First-principles data

compound  system  method  remark  conduction band minimum below the vacuum level [eV]
LaFI2  freestanding sheet, two layers, parallel, I over La  TASK  -  3.16
PbAt2  freestanding sheet, two layers, turned 180°, At over a deeper At  rev-vdW-DF2  -  4.14
Pb2Bi2S5  sheet  HSE06 hybrid DFT  -  5.15
Sc2Se3  freestanding sheet  r2SCAN meta-GGA  -  4.84
CaMgSbI  freestanding sheet  r2SCAN meta-GGA  -  3.53
BSe  freestanding sheet, two layers, turned 180°, Se over a hollow  HSE06+D3  -  2.73
Sb2SSe2  freestanding sheet, two layers, turned 180°, Se over S  rev-vdW-DF2  -  5.11
GaAlSeS  sheet, two layers, turned 180°, Se over S  r2SCAN-L  doubtful  3.30
Te2Se  freestanding sheet, two layers, parallel, Te over Te  HSE06+D3  doubtful: a label or description may not fit the structure that was computed  5.27
WSTe  freestanding sheet, two layers, turned 180°, S over W  rev-vdW-DF2  doubtful  3.27
ZrSeHI  freestanding sheet, two layers, turned 180°, Se over H  HSEsol  doubtful  2.41
Po2Bi2S  freestanding sheet, two layers, parallel, Po over Po  MS0  -  4.37
GaTeSiAs  freestanding sheet, two layers, turned 180°, Te over Si  HSE12  doubtful  4.38